Simulation summary

## LiGd2MnO6 [No. 14]
PBE results
formation energy: -2.6 eV per atom